DFT (r2SCAN) run on TaVCr4 (space group #216) finished: N(E_F) with SOC = 1.04 per eV per atom, cohesive energy per atom with spin-orbit coupling (SOC) = 4.20 eV per atom
r2SCAN+rVV10 shifted to the HSE06 gap run on SbAsO4 (space group #11) finished: n(589 nm) at 43° from c = 1.91, index of refraction at 589 nm along a principal axis tilted 47° from a = 2.02, n_b(589 nm) = 2.09
r2SCAN+rVV10 run on C10H10N8O6S (space group #15) finished: electron effective mass = 3.50 mₑ
DFT (r2SCAN) run on NbNi3Al2 (space group #123) finished: mean atoms-in-molecules (AIM) basin volume for Nb = 14.4 Å³, mean atoms-in-molecules (AIM) basin volume for Ni = 16.5 Å³, mean atoms-in-molecules (AIM) basin volume for Al = 5.5 Å³